- Al₉Cu₂Ni₂Ti₂ (space group P3m1): DFT-PBE density of states within about 0.4 eV of the Fermi level 0.471 states/eV per atom
- ordered Ge₀.₇₅Sn₀.₂₅ (space group P3m1): DFT-PBEsol density of states within about 0.4 eV of the Fermi level 0.126 states/eV per atom
- ordered Ga₀.₆In₀.₄Sb (space group R3m): DFT-PBEsol (remark: doubtful) density of states within about 0.4 eV of the Fermi level 0.046 states/eV per atom
- ordered Sn₁.₅Si₅.₅C (space group Cm): DFT-PBE density of states within about 0.4 eV of the Fermi level 0.186 states/eV per atom
- PtTe2 (space group P-3m1), Sb substituting for Te, 16.7% Sb: optB88-vdW density of states within about 0.4 eV of the Fermi level 0.308 states/eV per atom
- CoNi₂Si₆ (space group Immm), point defect Mn_Co, 1 in 4: DFT-PBEsol density of states within about 0.4 eV of the Fermi level 0.208 states/eV per atom
- Mo₃NbSe₈ (space group Pmm2), point defect Cl_Se (site 3 of 4), 1 in 16: PBE+D3(BJ) density of states within about 0.4 eV of the Fermi level 0.345 states/eV per atom
- N₃Ti₂Zr (space group I4/mmm), point defect Mo_Ti, 1 in 10: DFT (LDA) density of states within about 0.4 eV of the Fermi level 0.400 states/eV per atom
- Ba₂NbO₆Ti (space group Cmmm): r²SCAN+D3(BJ) density of states within about 0.4 eV of the Fermi level 0.225 states/eV per atom
- NiRu₃Y₂ (space group R3̄m), neutral point defect V_Ni, 24-atom cell: DFT-PBE density of states within about 0.4 eV of the Fermi level 0.861 states/eV per atom
- germanium diselenide (space group P3̄m1), point defect P_Se, 25% P: DFT (LDA) density of states within about 0.4 eV of the Fermi level 0.336 states/eV per atom
- Hf4C3N (space group Cmmm), S substituting for N, 1 in 4: rev-vdW-DF2 density of states within about 0.4 eV of the Fermi level 0.200 states/eV per atom
- Mn3Co3As2P (space group P-6): DFT-PBE density of states within about 0.4 eV of the Fermi level 0.633 states/eV per atom, spin polarisation near the Fermi level -36.21 %, largest spin moment on one atom 3.002 μB, energy of mixing from MnCoP and MnCoAs in the P-62m structure 5.854 meV/atom
- MoB (space group I41/amd), (110) surface, 5.5 Å film: DFT (r2SCAN) density of states within about 0.4 eV of the Fermi level 0.491 states/eV per atom
- ordered Hf₀.₇₅Ti₀.₂₅C (space group Pm3̄m), point defect Si_C (next to 4 Hf and 2 Ti), 1 in 16: DFT (r2SCAN) density of states within about 0.4 eV of the Fermi level 0.141 states/eV per atom
- CSi₇ (space group Cm): DFT-PBEsol density of states within about 0.4 eV of the Fermi level 0.122 states/eV per atom
- C₂NbSi (space group P6₃mc), neutral point defect Nbᵢ, 32-atom cell: DFT (r2SCAN) density of states within about 0.4 eV of the Fermi level 0.270 states/eV per atom
- fluorite-type Al₂Cu (space group Fm3̄m): DFT-PBEsol density of states within about 0.4 eV of the Fermi level 0.275 states/eV per atom
- Mo₂NbS₈W (space group P1), point defect P_S (site 5 of 8), 1 in 24: GFN1-xTB (tight binding) density of states within about 0.4 eV of the Fermi level 0.445 states/eV per atom
- HfNbO₄ (space group P4̄m2), point defect In_Nb, 1 in 4: DFT-PBE density of states within about 0.4 eV of the Fermi level 0.226 states/eV per atom
- copper metasilicate (space group Cm): DFT (r2SCAN) density of states within about 0.4 eV of the Fermi level 0.237 states/eV per atom, spin polarisation near the Fermi level -84.09 %, largest spin moment on one atom 0.649 μB
- AlC₂GeTi₄ (space group P6̄m2): WC density of states within about 0.4 eV of the Fermi level 0.378 states/eV per atom
- Mg3CuO4 (space group Pm-3m), neutral O vacancy (next to 6 Mg), 32-atom cell: DFT (r2SCAN) density of states within about 0.4 eV of the Fermi level 0.261 states/eV per atom
- Pt4GeSi (space group C2/m), neutral Pt-on-Si antisite, 24-atom cell: DFT (r2SCAN) density of states within about 0.4 eV of the Fermi level 0.365 states/eV per atom
- N₃NbTa₂ (space group P6̄), point defect Pb_Ta (3-fold site), 1 in 12: DFT-PBEsol density of states within about 0.4 eV of the Fermi level 0.159 states/eV per atom
- C15 Mo₂Zr, point defect Sc_Zr, 1 in 8: DFT-PBEsol density of states within about 0.4 eV of the Fermi level 0.666 states/eV per atom
- MoN₃TaW (space group Pmn2₁), neutral point defect V_Mo, 24-atom cell: LAK density of states within about 0.4 eV of the Fermi level 0.209 states/eV per atom
- Co₂NiRuSi₈ (space group Cm): DFT-PBE density of states within about 0.4 eV of the Fermi level 0.375 states/eV per atom
- AlCCrTa (space group P3̄m1), point defect Ti_Ta, 12.5% Ti: DFT-PBEsol (remark: doubtful: the average over energy may be far from the value at the Fermi level itself, and can even change the other way) density of states within about 0.4 eV of the Fermi level 0.569 states/eV per atom
- silver(II,III) oxide (space group P2₁/c), neutral point defect V_O (site 1 of 2), 28-atom cell: DFT-PBEsol density of states within about 0.4 eV of the Fermi level 0.389 states/eV per atom
- cobalt (space group Fm3̄m), neutral point defect Coᵢ, 27-atom cell: DFT-PBEsol density of states within about 0.4 eV of the Fermi level 1.098 states/eV per atom, spin polarisation near the Fermi level -42.71 %, net spin moment of the cell 43.3 μB, largest spin moment on one atom 1.643 μB
- CCr₂NNb₂ (space group P2₁/m), neutral point defect V_Cr (next to 1 C), 24-atom cell: DFT-PBEsol density of states within about 0.4 eV of the Fermi level 0.510 states/eV per atom